{"compound": "(100) surface of HfF4 with one extra HfF4 unit", "system": "reaction Hf(CH3)2* + F* + CH4(g) → Hf(CH3)3* + HF(g) at the added Hf atom (originally bonded to 6 F), lateral cell area of 1.52 nm²", "method": "rev-vdW-DF2//r2SCAN+rVV10", "remark": "not checked against measurements", "ligand uptake energy (negative = exothermic) [eV]": 2.26}
{"compound": "AlOF (amorphous)", "system": "reaction Al* + F* + Al(CH3)3(g) → Al(CH3)* + AlF(CH3)2(g) at a top Al atom (originally bonded to 4 F and 2 O), on a reconstructed surface, cell area 1.39 nm²", "method": "HSE06-D3(BJ)//r2SCAN+rVV10", "remark": "not checked against measurements; one site of one small amorphous model", "ligand uptake energy (negative = exothermic) [eV]": -0.03}